Simulation summary

the reaction cyclo[C(C(CH3)2)CHCHC(CH2)CHCH]* → cyclo[C(C(CH2)(CH3))CHCHC(CH2)CHCH]* + H* on Ru(0001)
functional: rev-vdW-DF2
remark: not checked against measurements
reaction energy with each species adsorbed separately: -0.49 eV

reaction MoH2Cp2* + H* → MoHCp2* + H2* on Mo(321)
functional: optB88-vdW//rev-vdW-DF2
remark: this method puts whole depositions too far uphill
reaction energy with each species adsorbed separately: 0.10 eV